Calculated properties

Q: What does DD-r2SCAN give for C on O's site in monoclinic ZrO2 in P21/c (on the O site with 3 Zr neighbours at a mean 2.09 Å, net spin 1 μB at charge +5 and 0 μB at charge +4, in a metastable form at charge +5) (remark: it has rearranged away from the named sites; one charge is never the lowest (negative U); the host also self-traps holes; such values missed their lab check)?
A: The vertical photoionization energy (hole release from charge +5) is 3.59 eV.

Q: What does HSE give for the v_Si–F_i center in 4H-silicon carbide (at the k site of Si, total magnetic moment 1 μ_B for q = -2 and 0 μ_B for q = -3) (remark: such energies were too low in their lab check)?
A: The vertical photoionization energy (electron release from charge -3) is 0.64 eV and the vertical emission energy if radiative (hole capture at charge -3) is 2.51 eV.

Task: estimate the r²SCAN result for the Sr_Hf–Li_i center in baddeleyite-type hafnium oxide (overall spin moment 1 μB when the defect charge is 0, 0 μB when it is -1, metastable arrangement when it is -1) (remark: one charge is never the lowest (negative U); the host also self-traps holes; such energies were too low in their lab check).
Answer: vertical photoionization energy (hole release from charge 0) 1.77 eV

Q: What does r²SCAN give for Pt on Si's site next to interstitial F in diamond cubic Si in Fd-3m (net spin 1 μB at charge 0 and 0 μB at charge -1, in a metastable form at charge -1) (remark: one charge would lose its carrier to a band; such energies were too low in their lab check)?
A: The vertical photoionization energy (electron release from charge -1) is 0.12 eV and the vertical emission energy if radiative (hole capture at charge -1) is 0.66 eV.